Calculated properties

| crystal | symmetry | system | functional | remark | result | experiment |
|---|---|---|---|---|---|---|
| Cu (310) | Fm-3m | 15.8 Å thick slab, relaxed (1×1) surface, cleaved between atomic layers 0.56 Å apart | DFT-r2SCAN | - | work function 4.3 eV | Cu (Fm-3m): work function 4.59 eV |
| gas-phase reaction CoCp(CO)2 + Si(OH)4 → Co(OSi(OH)3)(CO)2 + CpH | - | second reactant: a molecular model of a silanol, in a model with no Si-H; surface modeled: silica | PBE0-D3(BJ)//ωB97X-D3(BJ) | not checked against measurements; the new group bends back onto the metal, which a surface may not allow | 298 K reaction enthalpy 94.8 kJ mol⁻¹ | - |
| unsupported (-201) thin film of β-phase (C2/m) Ga2O3 with a thickness of 6 cation layers | - | clean slab, indexed to a 12.2 × 3.0 × 5.8 Å bulk cell | one-shot HSE06 on r2SCAN+rVV10 orbitals and geometries | not checked against measurements | surface energy per unit area (mean of both faces) 0.9 J/m^2; energy relative to the bulk β (C2/m) phase 220.7 meV per cation | - |
| amorphous 3:1:1 indium-gallium-zinc oxide | - | In atom (neighbours O at 2.09, 2.14, 2.20 and 2.24 Å; H at 1.82 Å; nearest metal Ga at 3.17 Å; 1.82 Å from the defect) at an O vacancy holding two H (charge +2; as one H on metal and a hydroxyl; the missing O was bonded to 3 In; nearest metals In at 1.8 Å, In at 2.5 Å, In at 2.7 Å, Zn at 3.3 Å and In at 3.5 Å) | LAK on r2SCAN geometries | such values missed their lab check, which had only other elements; a learned potential made the glass; the sign means little, as η is near 1 | QCC C_Q for In-115 -135 MHz; electric-field-gradient (EFG) asymmetry η 0.97 | - |
| fluorinated monoclinic ZrO2(-111), with 18.0 F per nm² | - | reaction Zr(THF)* + 4 F* → Zr vacancy + ZrF4(THF)(g) at a top Zr atom (originally bonded to already come out onto the surface, 6.4 Å from its site, and has 6 F), in a rebuilt form of the surface, 1.33 nm² cell | ωB97M-V//r2SCAN+rVV10 | not checked against measurements; includes a rearrangement of the surface; the surface has many rebuilt forms, and lower ones may exist; the surface is metastable, as it has a lower form | ΔE_des of the etch product 3.18 eV | - |
| reaction SiH3OC(CH3)(CHC(CH3)(O))* → SiH2OC(CH3)(CHC(CH3)(O))* + H* on Sc/Si-terminated ScSi(010) (axes c < a < b) | - | - | harmonic transition-state theory on rev-vdW-DF2 | this method missed its lab check on barriers; it probably has a faster way to split | log10 of the reactive sticking coefficient at 300 °C 0.0 | - |
| N2* on Mo(110) | - | - | rev-vdW-DF2 | this method missed its lab check on binding energies | G_ads (harmonic), 10 Pa, 200 °C -0.45 eV; G_ads (harmonic), 10 Pa, 300 °C -0.20 eV; G_ads (harmonic), 10 Pa, 400 °C 0.04 eV | - |
| zircon (ZrSiO4) | - | vacant oxygen site (Va_O), in the q = +2 charge state | DFT-r2SCAN | such values missed their lab check | initial-state O 1s core-level binding-energy shift relative to the perfect crystal, averaged over 2 atoms 3.4 Å from the defect center 0.34 eV; O 1s initial-state CLS (binding-energy scale, perfect-crystal reference) of one atom at a distance of 3.8 Å from the defect centre 0.76 eV; O 1s initial-state CLS (binding-energy scale, perfect-crystal reference) of one atom at a distance of 4.2 Å from the defect centre 1.53 eV; O 1s initial-state CLS (binding-energy scale, perfect-crystal reference) of one atom at a distance of 4.3 Å from the defect centre 0.91 eV | - |
| the gas-phase dissociative electron attachment e⁻ + HfCl(OMe)2 → Hf(OMe)2⁻ + Cl | - | - | ωB97M-V//ωB97X-D3(BJ) | not checked against measurements | thermodynamic threshold energy at 0 K 4.91 eV | - |
| pre-reactive complex for gas-phase ligand exchange between Rh(CH2CHCH2)3 and Al(CH3)2Cl to form Rh(CH2CHCH2)2Cl and Al(CH2CHCH2)(CH3)2 | - | 2S+1 = 1 | r2SCAN-D4//ωB97X-D3(BJ) | not checked against measurements | 298 K enthalpy referenced to the isolated reactants -44.5 kJ mol⁻¹ | - |
| gas-phase dissociation In(hfac)⁻ → In + hfac⁻ | - | hfac: hexafluoroacetylacetonato | ωB97M-V//ωB97X-D3(BJ) | not checked against measurements | reaction energy for dissociation at 0 K 1.80 eV | - |
| H(ads) on Ru(0001) precovered with C5H5 at 2.5 groups/nm² | - | slab area 1.59 × 10⁻¹⁴ cm² per cell | r2SCAN+rVV10//rev-vdW-DF2 | the same calculation in rev-vdW-DF2 missed its lab check on clean surfaces; the clean surface's cell may differ in width | adsorption energy relative to that on the clean surface (positive = destabilized) -0.14 eV | - |